Crystal & Symmetry & Functional & Color coordinate L* & CIELAB a* (+ red, − green) & b* (CIELAB color) & Chroma in the CIE L*a*b* colour space \\
\hline
rhombohedral SrAgZn₂ & #160 & DFT (r2SCAN) & 84 & -4 & 6 & 7 \\
tetragonal CaTiPd₆ & #123 & DFT (r2SCAN) & 81 & 5 & 5 & 7 \\
MgAg8In2 & C2/m & DFT (r2SCAN) & 89 & 0.00 & 2 & 2 \\
Pt9AuAl2 & P4/mmm & DFT (r2SCAN) & 85 & -3 & 3 & 4 \\
monoclinic Ag₅GeTe₆ & #12 & r2SCAN+rVV10 & 71 & 6 & 6 & 9 \\
Sc5SeS4 & Immm & DFT (r2SCAN) & 83 & -6 & 46 & 46 \\
BaSrCa2Zn & P4/mmm & DFT (r2SCAN) & 78 & 1 & -2 & 2 \\
MgSc3Hf2N6 & C2/m & DFT (r2SCAN) & 46 & -3 & -18 & 19 \\
LaRhIrGe2 & I-4m2 & DFT (r2SCAN) & 73 & 4 & -1 & 4 \\
VH2 & I4/mmm & DFT (r2SCAN) & 77 & -2 & 6 & 6 \\
Cs2Hg2SnBr4 & I4/mmm & r2SCAN+rVV10 & 53 & 1 & -2 & 2 \\
tetragonal TiRuPdAl & #99 & DFT (r2SCAN) & 75 & 3 & -2 & 3 \\
tetragonal Ti₂Te & #139 & DFT (r2SCAN) & 77 & 3 & -3 & 5 \\
rhombohedral Li₅Tl₂ & #166 & DFT (r2SCAN) & 82 & 1 & 25 & 25 \\
orthorhombic SrPd₂Ag₂Al & #65 & DFT (r2SCAN) & 83 & 4 & 7 & 8 \\
V6Rh12Zn & R-3 & DFT (r2SCAN) & 87 & 0.00 & 0.00 & 0.00 \\
CaAg8Bi3 & P3m1 & DFT (r2SCAN) & 83 & -1 & 2 & 2 \\
orthorhombic Sr₃Rh₃Zn & #63 & DFT (r2SCAN) & 77 & 0.00 & 6 & 6 \\
hexagonal La₅Si₃C & #193 & DFT (r2SCAN) & 74 & -1 & 1 & 1 \\
trigonal BaSrAu₂In₂ & #164 & DFT (r2SCAN) & 82 & -3 & 8 & 9 \\
ScZrNi2Al4 & Amm2 & DFT (r2SCAN) & 78 & -1 & 7 & 7 \\
hexagonal LaYGa₆ & #187 & DFT (r2SCAN) & 86 & -1 & 4 & 4 \\
monoclinic BaSr₂Ag₂ & #11 & DFT (r2SCAN) & 82 & -1 & 9 & 9 \\
rhombohedral BaPt₃In₄ & #166 & DFT (r2SCAN) & 85 & -2 & 18 & 18 \\
rhombohedral CaSc₂Au₄Al & #166 & DFT (r2SCAN) & 81 & -1 & 10 & 10 \\
orthorhombic Mg₃AgZn & #63 & DFT (r2SCAN) & 93 & 2 & -1 & 2 \\